Formula; Space group; Method; Result
MgPd6Au2; P4_2/mnm, tetragonal; r2SCAN meta-GGA; "principal EFG component V_zz at the Mg site 0.09 ×10²¹ V/m²; Mg quadrupolar asymmetry parameter η_Q 0.77; absolute value of eQV_zz/h at the magnesium nucleus 0.447 MHz; highest NQR transition frequency for Mg 0.123 MHz"
ScPd2Si2; Cmc21; r2SCAN meta-GGA; "L* 75; CIE a* 1; yellowness (b*) 6; chroma in the CIE L*a*b* colour space 6"
KNaTa2O6; P4/mmm, tetragonal; r2SCAN meta-GGA; energy separation between the two highest valence bands 0.00 eV
LiBi3O4Br2; Amm2, orthorhombic; r2SCAN meta-GGA; "number of 4p electrons per bromine atom in filled states 5.5; mean energy of the filled bromine 4p states measured from the valence band edge -1.33 eV"
TlCuPaSe4; P21/m; r2SCAN+rVV10; DOS at E_F with SOC 0.13 per eV per atom
Pd2Pt5Ag; Pbam, orthorhombic; r2SCAN meta-GGA; "unscreened Drude plasma energy 4.35 eV; minimum principal-axis bare plasma energy ħω_p,min 4.15 eV; quasi-static Q_LSPR (−ε_1/ε_2) at 633 nm 0.97; solar absorptance of an opaque sample 23 %; daylight transmittance of a 10 nm film 19 %; hyperbolic window width 0.00 eV"
CaMgPd2Si2; P-3m1, trigonal; r2SCAN meta-GGA; "second-order elastic constant C11 184 GPa; second-order elastic constant C12 75.2 GPa; second-order elastic constant C13 45.5 GPa; second-order elastic constant C33 115 GPa; second-order elastic constant C44 30.9 GPa; second-order elastic constant C14 12.2 GPa"
Cs2Tm2HfS6; C2/m, monoclinic; r2SCAN+rVV10; energy separation between the two highest valence bands 0.00 eV